Computed values

r2SCAN+U+rVV10 run on monoclinic Cu3Te2O6F2 (space group No. 12) finished: net magnetization = 0.00 μ_B/atom
DFT (r2SCAN) run on tetragonal yttrium iron nickel germanide (Y2FeNi3Ge4) (space group No. 115) finished: unscreened plasma frequency = 1.93 eV, root mean square (RMS) electron velocity on the Fermi surface = 2.44 ×10⁵ m/s, λ × ρ0 = 36.6 ×10⁻¹⁶ Ω m², ωp,min = 1.40 eV, maximum plasma frequency = 2.15 eV, product of resistivity and electron mean free path along the most favourable axis = 30.6 ×10⁻¹⁶ Ω m²
DFT (r2SCAN) run on tetragonal scandium aluminum arsenide (Sc5Al2As) (space group No. 140) finished: average atomic basin volume of scandium from Bader analysis = 14.1 Å3, average atomic basin volume of aluminum from Bader analysis = 30.6 Å3, average atomic basin volume of arsenic from Bader analysis = 32.7 Å3
r2SCAN+U run on rhombohedral europium vanadium fluoride (EuVF6) (space group No. 148) finished: ε1 at 633 nm = 2.3, imaginary part of the relative permittivity at 633 nm = 0.05
DFT (r2SCAN) run on rhombohedral Ti2Ni3In2 intermetallic (space group No. 166) finished: net magnetization = 0.00 μ_B/atom
DFT (r2SCAN) run on tetragonal lanthanum yttrium platinum germanide (La2YPt4Ge3) (space group No. 115) finished: La 5d PDOS per atom integrated over occupied states = 2.0, centroid of the occupied La 5d PDOS (EF = 0) = -2.72 eV, La 4f PDOS per atom integrated over occupied states = 0.2, centroid of the occupied La 4f PDOS (EF = 0) = -2.16 eV, Y 4d PDOS per atom integrated over occupied states = 2.1, centroid of the occupied Y 4d PDOS (EF = 0) = -2.92 eV
DFT (r2SCAN) run on Zr9Ni11 (space group I4/m) finished: enthalpy of formation = -0.36 eV atom⁻¹
DFT (r2SCAN) run on ErCu3O8Se2Cl francisite finished: enthalpy of formation = -1.39 eV atom⁻¹